Simulation summary

When the reaction [C4H7O2]* + Hf(NMe2)4 → NMe2* + [C4H7O2]Hf(NMe2)3* (Hf(NMe2)4 = tetrakis(dimethylamido)hafnium) at a full inhibitor layer of butanoic acid (bound by nPrCOOH + OH* → C4H7O2* + H2O; 5.0 per nm²) on amorphous HfO2 with 6.7 OH/nm² (1.19 nm² cell, gas at 10 Pa) is calculated with transition-state theory on HSE06-D3(BJ)//r2SCAN+rVV10 (remark: not checked against measurements; from a constrained structure, not a true saddle; one patch of a glass that a learned potential made; the final products' energy is unknown; with estimated vibrations), the base-10 logarithm of the per-site net rate in s⁻¹ at 150 °C, assuming no competing reactions is -43.8, the base-10 logarithm of the per-site net rate in s⁻¹ at 250 °C, assuming no competing reactions is -36.9 and the base-10 logarithm of the per-site net rate in s⁻¹ at 350 °C, assuming no competing reactions is -32.2.